MoNb (Cmmm)
functional: r2SCAN
volume: 16.7 Å³ per atom

bismuth scandium oxide (P4mm), under 12 GPa
functional: PBEsol
change in volume: -10.95 %

K2NiF4-type CrSr2O4
functional: PBEsol
density of states within about 0.2 eV of the Fermi level: 0.374 states/eV per atom
spin polarisation near the Fermi level: 90.23 %
largest spin moment on one atom: 1.764 μB

B6N5As (R32)
functional: GFN1-xTB (tight binding)
volume: 9.5 Å³ per atom

GeBi2S2Te2 (I-4m2)
functional: PBE0
computed band gap: 0.56 eV

HfZrTi2W8 (P3m1), +1.2% biaxial strain in the (0001) plane
functional: r2SCAN
density of states within about 0.4 eV of the Fermi level: 0.505 states/eV per atom
energy relative to the unstrained cell: 6.101 meV/atom
mean in-plane stress, positive in tension: 4.494 GPa

SnMgO2 (Imma), under 2 GPa
functional: PBE+D3(BJ)
longest distance from Mg to its first shell of neighbours: 1.997 Å
change in volume: -5.117 %

Zn2MgS3 (Imm2)
functional: PBEsol
static permittivity: 8.2

gamma-MgH2 (Pbcn), +2% biaxial strain in the (001) plane, other dimensions held
functional: HSE06
computed band gap: 4.81 eV

ordered Sn0.25Si0.25Ge0.5 (P3m1)
functional: r2SCAN
volume: 25.0 Å³ per atom

sylvanite (AgAuTe4), (100) plane strained biaxially by -1.5%
functional: PBEsol
longest distance from Ag to its first shell of neighbours: 3.068 Å
strain normal to the (100) plane: 1.243 %

Pb2Si3 (Cm), at the lattice parameters of Sn2Si3
functional: PBEsol
remark: doubtful
density of states within about 0.2 eV of the Fermi level: 0.074 states/eV per atom

Ta2ZrHfSe8 (P2/m), (001) plane strained biaxially by +4.5%
functional: rev-vdW-DF2
density of states within about 0.4 eV of the Fermi level: 0.506 states/eV per atom
energy relative to the unstrained cell: 39.19 meV/atom
mean in-plane stress, positive in tension: 5.571 GPa

GaIn2Sc2N5 (R3m), (0001) plane strained biaxially by +0.5%
functional: PBEsol
mean electron mass: 0.35 electron masses

Li2Sn2C3 (R3m), +1.6% biaxial strain in the (0001) plane, other dimensions held
functional: PET-OMAD-S (machine-learned potential)
energy relative to the unstrained cell: 4.937 meV/atom
mean in-plane stress, positive in tension: 3.450 GPa

ZrSSe (C2/m), at the lattice parameters of SnSSe
functional: r²SCAN+rVV10
remark: doubtful
mean electron mass: 0.57 electron masses

MoTi3Si3Ge (Pmm2), (001) plane strained biaxially by +2.4%
functional: PBEsol
lattice constant a: 3.583 Å
lattice constant b: 4.528 Å
lattice constant c: 7.340 Å
density: 5.528 g/cm³
mean distance to the nearest neighbour: 2.551 Å
shortest distance from Ge to its first shell of neighbours: 2.595 Å

MnCo3Rb2F12 (R-3m)
functional: PBE+U
net moment: 0.33 μB per atom

AgCoY2 (P4/mmm)
functional: r2SCAN
remark: doubtful: it includes the strain energy of another functional's geometry
energy of formation: -0.24 eV per atom

Ge2Ga2S5 (P-3m1)
functional: rev-vdW-DF2
density: 4.255 g/cm³
mean distance to the nearest neighbour: 2.520 Å
lattice constant a: 3.657 Å
lattice constant c: 14.99 Å
mean distance from the S site to its first shell of neighbours: 2.596 Å

Y2Te2S, sheet, at the lattice parameters of Bi2Te2S
functional: r2SCAN
computed band gap: 1.26 eV

ordered MoS1.75Se0.25 (Cm), +0.5% axial strain in the [010] direction
functional: GFN1-xTB (tight binding)
remark: doubtful: it relaxed to a cell whose proportions differ from the given one's by over 8%
volume: 18.3 Å³ per atom

ReNbSSe3 (P3m1)
functional: PBE+D3(BJ)
energy of formation: -0.55 eV per atom

PtIrTi2Si4 (Pm), shear strain of +1.5% between the [010] and [100] directions
functional: PBEsol
density of states within about 0.2 eV of the Fermi level: 0.448 states/eV per atom
energy relative to the unstrained cell: 0.573 meV/atom
shear stress: 0.866 GPa